Calculated properties

crystal	system	functional	C-H separation at the saddle point for the dissociating bond [angstrom]	transition-state imaginary-mode wavenumber with immobile slab atoms, sign dropped [cm-1]	transition-state net Bader charge of the adsorbate [e]	ZPE difference between transition state and initial state [eV]
reaction Ru(hfac)* → Ru(CF3C(O)CC(CF3)O)* + H* on Ru(0001)	hfac: hexafluoroacetylacetonate	rev-vdW-DF2	1.58	860	-1.10	-0.17